Compound; Symmetry; Functional; Remark; Magnetic moment per atom [μ_B/atom]
tetragonal Cu₃NbSe₄; I4̄2m; HSE; -; 0.00
orthorhombic Be₂NiSiS₄; Pmn2₁; GGA-PBE; -; 0.00
NiVO3; R-3; r²SCAN+rVV10; the magnetic order is undecided; 0.00
orthorhombic CeIr₂B₂; Fddd; GGA-PBE; -; 0.20
cubic Lu₃AlO; Pm3̄m; GGA-PBE; -; 0.00
orthorhombic ScCrReB₆; Pmma; GGA-PBE; -; 0.18
triclinic K₈Ni₂Mo₃O₁₆; P1; r²SCAN+U; the magnetic order is undecided; 0.07
monoclinic Ag₂In₂Te₃S; C2; HSE; -; 0.00
orthorhombic W₄MnB₅; Cmcm; r²SCAN; the magnetic order is undecided; 0.00
Cs2KIrF6; Fm-3m; r²SCAN; -; 0.00
brezinaite (Cr3S4); C2/m; r²SCAN+rVV10; -; 0.57
hexagonal Sc₂Ni₃Ge; P6₃/mmc; GGA-PBE; -; 0.00
monoclinic Li₂BaSi₂N₄; P2/m; HSE; -; 0.00
Li3MnNH2; P4/nmm; r²SCAN+rVV10; -; 0.00
rhombohedral Ba₁₁Ta₄V₄O₃₁; R3̄m; r²SCAN; -; 0.00
monoclinic IrMoO₄; P2₁; r²SCAN; -; 0.00